We ran HSE06 on F on O's site in amorphous In-Ga oxide (In:Ga = 3:1) (at an O site originally bonded to Ga at 1.95 Å, In at 2.14 Å, In at 2.26 Å, In at 2.45 Å) (remark: a learned potential made the glass; not checked against measurements; one site in one model; includes a lasting rearrangement of the glass) and found that its Fermi level, counted upwards from the conduction band minimum, at which the ion takes two electrons and parts into a neutral O vacancy and a distant ion (charge +1) is 0.98 eV.